First-principles data

ScGe3 [Cmcm]; SevenNet-l3i5 (machine-learned potential); shear modulus (Hill average): 31.27 GPa; Young's modulus (Hill average): 83.09 GPa; Poisson's ratio (Hill average): 0.329; longitudinal speed of sound in a polycrystal: 4.590 km/s; transverse speed of sound in a polycrystal: 2.318 km/s; elastic Debye temperature: 291.2 K